Simulation summary

| compound | space group | case | theory | remark | result |
|---|---|---|---|---|---|
| Ag₃GeS₄ | I4̄2m, #121 | - | DFT-LDA | - | density of states within about 0.2 eV of the Fermi level 0.644 states/eV per atom |
| FeGe2 | I4/mcm | at 6 GPa | PBEsol+DMFT | - | largest lasting moment of a d shell in the paramagnet 0.801 μB; largest instantaneous moment of a d shell 1.829 μB; mass enhancement of the quasiparticles 2.336 |
| YCu2Sn | Fm-3m | - | HSE06 hybrid DFT | - | lowest optical phonon at the zone centre (negative if imaginary) 115.0 cm⁻¹ |
| Al₄Cu₃Rh | P4/mmm, #123 | - | r2SCAN meta-GGA | without LO-TO splitting | highest zone-center phonon 369 cm-1 |